First-principles data

cubic BaTa2O6 (Fm-3m), element: O, temperature: 1200, vacancies: 2 by PET-MAD, by classical dynamics (remark: an upper limit) -> log10 O self-diffusivity (or upper limit) in MD simulations with a universal machine-learned force field at T = 1200 K and 2% O-site vacancy concentration -7.73 cm²/s, log σ_ion (or upper bound) for O from uMLIP MD at T = 1200 K and 2% O-site vacancy concentration -2.21 S/cm
cubic Ba2HfZrO6 (Fm-3m), element: O, temperature: 1200, vacancies: 2 by PET-MAD, by classical dynamics (remark: an upper limit) -> log10 O self-diffusivity (or upper limit) in MD simulations with a universal machine-learned force field at T = 1200 K and 2% O-site vacancy concentration -7.61 cm²/s, log σ_ion (or upper bound) for O from uMLIP MD at T = 1200 K and 2% O-site vacancy concentration -2.09 S/cm
rhombohedral Sr2NiZrO6 (R-3), element: O, temperature: 1200, vacancies: 2 by PET-MAD, by classical dynamics (remark: an upper limit) -> log10 O self-diffusivity (or upper limit) in MD simulations with a universal machine-learned force field at T = 1200 K and 2% O-site vacancy concentration -7.29 cm²/s, log σ_ion (or upper bound) for O from uMLIP MD at T = 1200 K and 2% O-site vacancy concentration -1.95 S/cm